* C14H34B18CoOS4 in P1: r2SCAN+rVV10 E_above_hull 202 meV atom⁻¹, E_coh 4.57 eV/atom, mass per unit volume 1.48 g/cm3
* Rb3Na2PuF9 in P-3m1: r2SCAN shifted to the HSE06 gap long-wavelength refractive index 1.44, ε_∞ 2.07, n(589 nm) 1.44, birefringence in the long-wavelength limit 0.024, birefringence at 589 nm 0.026, Abbe value 82
* KCdCoCl5 in C2/c: r2SCAN+U+rVV10 E_above_hull 41 meV atom⁻¹, mass per unit volume 3.05 g/cm3
* CdTcO4Br in C2/m: r2SCAN shifted to the HSE06 gap long-wavelength refractive index 1.96, ε_∞ 3.84, n(589 nm) 2.04, birefringence in the long-wavelength limit 0.058, birefringence at 589 nm 0.065, Abbe value 14
* Lu2Ta2O7 in Fd-3m: DFT-r2SCAN imaginary part of the interband dielectric function at 3 eV 0.07, imaginary part of the interband dielectric function at 5 eV 2.7
* CrMn2Ir in P4/mmm: DFT-r2SCAN volume per atom 14.0 Å³/atom
* Hf2InP in R3m: DFT-r2SCAN ⟨q_Bader⟩(Hf) 1.40 e, ⟨q_Bader⟩(In) -0.85 e, ⟨q_Bader⟩(P) -1.96 e
* RbAgScCl5 in C2/c: r2SCAN+rVV10 V_zz(Sc) 1.91 ×10²¹ V/m², asymmetry parameter η of the Sc EFG tensor 0.58, Sc quadrupolar coupling constant C_Q (absolute value) 10.1 MHz, highest pure quadrupole resonance frequency of scandium 2.10 MHz